Calculated properties

compound	space group	case	theory	remark	result
ordered AlP₀.₅As₀.₅	P4̄m2	-	DFT-PBEsol	-	lowest optical phonon at the zone centre (negative if imaginary) 83.79 cm⁻¹; mean electronic relative permittivity 8.915
LiAlTe2	I-42d	-	DFT-PBE	-	lowest optical phonon at the zone centre (negative if imaginary) 50.51 cm⁻¹
Li₂PbO₂	C2/c	-	SevenNet-l3i5 (machine-learned potential)	doubtful: it relaxed to a cell whose proportions differ from the given one's by over 8%	lowest optical phonon at the zone centre (negative if imaginary) -135.7 cm⁻¹
t-lanthanum niobate	-	pressurized to 3 GPa	DFT-PBE	-	lowest optical phonon at the zone centre (negative if imaginary) 85.95 cm⁻¹